Calculated properties

Task: estimate the r²SCAN+rVV10 result for a single Fe adatom at an A step (with a square microfacet) of Os(0001).
Answer: d(Os)_min at the bottom of the step 2.48 angstrom, AIM atomic charge at the step's foot 0.52 e and magnitude of the Hirshfeld spin moment at the step's foot 3.22 μB